TaAs (Fm-3m) by AM05+SOC -> mean density of states in a window of roughly ±0.2 eV centred on E_F 0.757 states/eV per atom, mean carrier speed at the Fermi energy 5.865 10⁵ m/s
Co3Pt2Si4 (P3m1, trigonal) by WC -> mean density of states in a window of roughly ±0.2 eV centred on E_F 0.586 states/eV per atom